DFT results

[r2SCAN meta-GGA] LaY3B24 (No. 65): principal component of the electric field gradient at the lanthanum site = 0.28 ×10²¹ V/m², La quadrupolar asymmetry parameter ηQ = 0.30, La quadrupolar coupling magnitude = 1.40 MHz, maximum lanthanum nuclear quadrupole resonance (NQR) frequency = 0.297 MHz
[r2SCAN meta-GGA] BaPdIn3 (No. 107): Pd quadrupolar coupling magnitude = 13.0 MHz, maximum palladium nuclear quadrupole resonance (NQR) frequency = 3.90 MHz
[r2SCAN meta-GGA] LaZr3N4 (No. 194): orbital-resolved DOS at EF for La 5d (eV⁻¹ per La atom) = 0.44, orbital-resolved DOS at EF for La 4f (eV⁻¹ per La atom) = 0.13, orbital-resolved DOS at EF for Zr 4d (eV⁻¹ per Zr atom) = 0.46, orbital-resolved DOS at EF for N 2p (eV⁻¹ per N atom) = 0.089
[r2SCAN+rVV10] La4NTeSe2 (No. 63): principal component of the electric field gradient at the selenium site = 2.03 ×10²¹ V/m², Se quadrupolar asymmetry parameter ηQ = 0.00
[r2SCAN+U] MnAlO3 (P-1): C44 = 101 GPa, C55 = 126 GPa, C66 = 121 GPa, C14 = -0.3 GPa, C15 = -35.3 GPa, C16 = 31.5 GPa
[r2SCAN meta-GGA] NaSr2AlP3 (No. 12): effective electron mass in the a direction = 0.24 m₀, electron effective mass along the b axis = 0.76 m₀
[r2SCAN meta-GGA] SrRh6Ge3Si (No. 187): C_abs/V of a small sphere in water (400–700 nm) = 15 μm²/μm³, C_abs/V of a small sphere in water (700–1350 nm) = 4.7 μm²/μm³
[r2SCAN meta-GGA] CuMg3O4 (No. 221): volume per atom = 9.3 Å^3/atom
[r2SCAN meta-GGA] ScCr2S4 (Imma): principal component of the electric field gradient at the scandium site = -0.93 ×10²¹ V/m², Sc quadrupolar asymmetry parameter ηQ = 0.35, Sc quadrupolar coupling magnitude = 4.97 MHz, maximum scandium nuclear quadrupole resonance (NQR) frequency = 1.05 MHz
[r2SCAN meta-GGA] SrSc5Al3 (No. 193): C11 = 126 GPa, C12 = 43.3 GPa, C13 = 24.3 GPa, C33 = 106 GPa, C44 = 43.6 GPa
[r2SCAN meta-GGA] InGaSiF6 (No. 156): modulus of rigidity = 5.5 GPa, elastic modulus (E) = 15.0 GPa, ν = 0.36, theoretical density = 3.92 g cm⁻³, bulk modulus −V(∂P/∂V) = 16.5 GPa, AU = 1.8
[r2SCAN meta-GGA] NiPdPtIn (No. 216): electron occupation of the 5s subshell per indium atom = 1.1, centre of gravity of the occupied In 5s states with respect to the Fermi energy = -6.74 eV, electron occupation of the 5p subshell per indium atom = 2.2, centre of gravity of the occupied In 5p states with respect to the Fermi energy = -4.06 eV
[r2SCAN meta-GGA] Y2MoC2 (P42/mnm): reflectivity at 450 nm = 42 %, reflectivity at 550 nm = 40 %, reflectivity at 633 nm = 48 %, reflectivity at 650 nm = 48 %
[r2SCAN+U] CrWO4 (P21/c): incompressibility = 240 GPa
[r2SCAN + spin-orbit coupling] CsSnPS4 (No. 62): valence-band spin splitting Δv = 0.00 meV, α (VB spin splitting) = 0.00 eV Å, spin splitting ΔCB = 0.00 meV, spin-splitting coefficient α for conduction electrons = 0.00 eV Å
[r2SCAN meta-GGA] AgGaAl14 (No. 38): unscreened Drude plasma energy = 8.02 eV, lowest bare plasma energy over all polarisations = 7.79 eV, energy of the lowest plasmon mode = 15.54 eV, quasi-static Q_LSPR (−ε1/ε2) at 633 nm = 2.2, absorptance averaged over the solar spectrum in the opaque limit = 10 %, visible transmittance T_vis at a film thickness of 10 nm = 8 %
[r2SCAN+rVV10] K2UI8 (No. 12): magnetic moment per atom = 0.00 μB per atom
[r2SCAN meta-GGA] CuCd2NpO6 (C2/m): electron effective mass along c = 1.8 m₀, electron effective mass along the b axis = 1.8 m₀
[r2SCAN meta-GGA] Ca2MgZn (No. 63): color coordinate L* = 87, a* = 0.00, b* = 4, C* (CIELAB color) = 4
[r2SCAN meta-GGA] Tl2CeUO6 (No. 225): electron effective mass m* = 47.00 m₀
[r2SCAN+U] FeV3(PO4)6 (No. 146): shortest P–O distance = 1.50 Å, shortest V–O distance = 1.81 Å, shortest Fe–O distance = 1.98 Å
[r2SCAN meta-GGA] Nb2WFe (P4/mmm): local magnetic moment on Nb = -0.31 μB, local magnetic moment on W = 0.10 μB, local magnetic moment on Fe = 2.21 μB
[r2SCAN meta-GGA] NaGaH4 (No. 63): Pugh's ratio B/G = 1.80, compressional wave velocity = 3.64 km s⁻¹, sound velocity vT (shear mode) = 2.06 km s⁻¹, average sound velocity = 2.29 km s⁻¹, θD = 290 K, lower limit of lattice thermal conductivity = 0.78 W m-1 K-1
[r2SCAN meta-GGA] Ti8PtAu3 (No. 123): dip position in the reflection spectrum = 600 nm, dip reflectivity R_dip = 57 %